Computed values

Task: estimate the r2SCAN result for Cd₅S₃SeTe [Imm2] (remark: doubtful).
Answer: average high-frequency dielectric constant 6.236 and orientationally averaged refractive index in the long-wavelength limit 2.497

Q: What does N12 give for Bi₂ScAlO₆ [R3] (ε_biax = +1.5% in the (0001) plane)?
A: The average high-frequency dielectric constant is 5.695, the orientationally averaged refractive index in the long-wavelength limit is 2.386 and the birefringence (ne − no) is -0.078.

Q: What does PBEsol give for FrIn₂Cl₃ [I4/mmm]?
A: The average high-frequency dielectric constant is 4.099 and the orientationally averaged refractive index in the long-wavelength limit is 2.025.

Q: What does r2SCAN give for Sn5SiO12 [Cm]?
A: The average high-frequency dielectric constant is 3.280 and the orientationally averaged refractive index in the long-wavelength limit is 1.811.

Q: What does r2SCAN give for CsKAuBi [Ama2] (remark: doubtful)?
A: The average high-frequency dielectric constant is 7.456 and the orientationally averaged refractive index in the long-wavelength limit is 2.731.

Q: What does PBEsol give for ZrPd₂O₆ [P3̄1m] (-0.5% [11̄00] uniaxial strain) (remark: doubtful)?
A: The average high-frequency dielectric constant is 10.06 and the orientationally averaged refractive index in the long-wavelength limit is 3.172.

Q: What does r2SCAN+D4 give for Cu₃PS₄ [Pmn2₁] (ε_biax = +0.8% in the (001) plane)?
A: The average high-frequency dielectric constant is 8.643 and the orientationally averaged refractive index in the long-wavelength limit is 2.940.

Task: estimate the r2SCAN+D3(BJ) result for RbKSrCaSb2 [Pmm2].
Answer: average high-frequency dielectric constant 5.435 and orientationally averaged refractive index in the long-wavelength limit 2.331